Relaxed structures from a DFT study of the etch step *Hf + *OH + HF(g) → *Hf-F + H2O(g) (HF turning OH into H2O; once the site has reacted with 1 HF) on bare monoclinic HfO2(001)

They can include metastable forms and reference structures, such as a clean host or a free molecule. Learned potentials proposed many of the starting structures, and made any amorphous part.

A slab (F2Hf32O63), relaxed in r2SCAN+rVV10 with the first 24 atoms held:
97
Lattice="10.179 0 0 0 10.3684 0 0 0 25" pbc="T T F"
O 4.043 3.686 6
O 9.132 3.686 6
O 4.043 8.87 6
O 9.132 8.87 6
O 1.29 1.035 6.263
O 6.38 1.035 6.263
O 1.29 6.219 6.263
O 6.38 6.219 6.263
Hf 2.806 4.949 6.895
Hf 7.896 4.949 6.895
Hf 2.806 10.133 6.895
Hf 7.896 10.133 6.895
Hf 0.106 2.399 7.099
Hf 5.196 2.399 7.099
Hf 0.106 7.583 7.099
Hf 5.196 7.583 7.099
O 1.55 3.67 7.667
O 6.64 3.67 7.667
O 1.55 8.854 7.667
O 6.64 8.854 7.667
O 3.633 1.3 7.998
O 8.723 1.3 7.998
O 3.633 6.484 7.998
O 8.723 6.484 7.998
O 3.931 3.969 8.565
O 9.016 3.962 8.602
O 3.926 9.142 8.588
O 9.013 9.159 8.6
O 0.874 1.591 8.986
O 5.966 1.594 8.974
O 0.876 6.773 8.997
O 5.965 6.785 8.983
Hf 2.478 2.801 9.451
Hf 7.554 2.807 9.476
Hf 2.461 8 9.474
Hf 7.556 7.993 9.472
Hf 4.767 0.218 9.809
Hf 9.817 0.254 9.826
Hf 4.741 5.421 9.806
Hf 9.842 5.406 9.833
O 1.204 4.119 10.328
O 6.339 4.199 10.275
O 6.322 9.331 10.314
O 1.211 9.365 10.3
O 3.213 1.302 10.705
O 8.27 1.303 10.712
O 3.181 6.492 10.727
O 8.29 6.495 10.731
O 3.605 3.854 11.11
O 8.7 3.864 11.232
O 3.563 9.023 11.192
O 8.674 9.037 11.217
O 5.591 1.008 11.601
O 0.471 1.053 11.688
O 0.452 6.171 11.68
O 5.535 6.196 11.653
Hf 2.064 4.917 12.109
Hf 7.141 4.971 12.104
Hf 2.03 10.115 12.093
Hf 7.154 10.158 12.129
Hf 4.372 2.402 12.385
Hf 9.488 2.462 12.543
Hf 4.28 7.53 12.491
Hf 9.401 7.552 12.473
O 5.981 3.543 12.867
O 0.779 8.789 12.948
O 5.782 8.893 12.982
O 0.852 3.676 13.131
O 2.848 1.266 13.295
O 8.024 1.276 13.332
O 7.826 6.515 13.341
O 2.791 6.367 13.359
O 3.323 3.828 13.71
O 8.215 3.986 13.942
O 3.109 9.061 13.87
O 8.18 9.141 13.917
O 5.265 1.511 14.198
O 5.126 6.738 14.302
O 0.175 1.656 14.437
O 0.045 6.732 14.353
Hf 1.972 2.521 14.736
Hf 6.671 2.821 14.805
Hf 6.598 8.01 14.793
Hf 4.153 0.079 14.949
Hf 1.517 8.022 14.861
Hf 9.039 0.301 15.047
Hf 3.836 5.386 15.075
Hf 8.807 5.603 15.106
O 5.482 4.195 15.587
O 0.329 9.38 15.682
O 5.537 9.331 15.788
O 2.881 1.201 15.907
O 7.755 1.505 15.926
O 2.724 6.842 15.918
F 2.358 4.068 16.017
O 7.642 6.842 16.011
F 9.709 4.431 16.345

A slab (F2Hf32O63), relaxed in r2SCAN+rVV10 with the first 24 atoms held:
97
Lattice="10.179 0 0 0 10.3684 0 0 0 25" pbc="T T F"
O 4.043 3.686 6
O 9.132 3.686 6
O 4.043 8.87 6
O 9.132 8.87 6
O 1.29 1.035 6.263
O 6.38 1.035 6.263
O 1.29 6.219 6.263
O 6.38 6.219 6.263
Hf 2.806 4.949 6.895
Hf 7.896 4.949 6.895
Hf 2.806 10.133 6.895
Hf 7.896 10.133 6.895
Hf 0.106 2.399 7.099
Hf 5.196 2.399 7.099
Hf 0.106 7.583 7.099
Hf 5.196 7.583 7.099
O 1.55 3.67 7.667
O 6.64 3.67 7.667
O 1.55 8.854 7.667
O 6.64 8.854 7.667
O 3.633 1.3 7.998
O 8.723 1.3 7.998
O 3.633 6.484 7.998
O 8.723 6.484 7.998
O 3.928 3.962 8.599
O 9.024 3.971 8.552
O 9.013 9.142 8.589
O 3.926 9.158 8.596
O 0.873 1.598 8.98
O 5.962 1.589 8.983
O 0.873 6.79 8.989
O 5.966 6.772 8.998
Hf 7.573 2.796 9.439
Hf 2.469 2.804 9.477
Hf 2.47 7.992 9.468
Hf 7.551 8 9.48
Hf 4.732 0.249 9.825
Hf 9.856 0.216 9.812
Hf 4.751 5.406 9.834
Hf 9.831 5.416 9.805
O 6.295 4.119 10.32
O 1.256 4.205 10.267
O 1.238 9.336 10.309
O 6.302 9.362 10.303
O 3.177 1.29 10.716
O 8.294 1.291 10.696
O 3.195 6.492 10.73
O 8.26 6.479 10.747
O 8.703 3.841 11.068
O 3.616 3.861 11.223
O 3.581 9.031 11.208
O 8.653 9.005 11.193
O 0.494 0.995 11.612
O 5.566 1.06 11.679
O 0.426 6.176 11.667
O 5.54 6.18 11.682
Hf 7.173 4.915 12.082
Hf 2.055 4.974 12.099
Hf 7.143 10.135 12.092
Hf 2.06 10.154 12.115
Hf 9.464 2.423 12.383
Hf 4.436 2.475 12.537
Hf 9.357 7.513 12.517
Hf 4.307 7.555 12.472
O 0.928 3.527 12.865
O 0.694 8.859 12.95
O 5.817 8.857 12.961
O 5.953 3.691 13.101
O 2.884 1.346 13.343
O 7.986 1.259 13.288
O 2.73 6.523 13.34
O 7.791 6.39 13.402
O 8.453 3.862 13.63
O 8.175 9.071 13.846
O 3.154 4.008 13.93
O 3.072 9.174 13.902
O 0.193 1.533 14.222
O 10.172 6.718 14.335
O 5.253 1.686 14.423
O 5.116 6.772 14.382
Hf 1.743 2.671 14.713
Hf 7.078 2.632 14.773
Hf 1.457 8.014 14.782
Hf 9.197 0.116 14.931
Hf 6.558 8.102 14.85
Hf 4.001 0.283 15.033
Hf 8.653 5.465 15.111
Hf 3.699 5.63 15.123
F 0.49 4.116 15.566
O 5.402 9.416 15.749
O 0.407 9.346 15.757
O 7.956 1.217 15.907
O 2.698 1.443 15.944
O 7.387 4.167 15.921
O 2.505 6.849 16.003
O 7.755 7.001 15.957
F 4.265 4.386 16.473
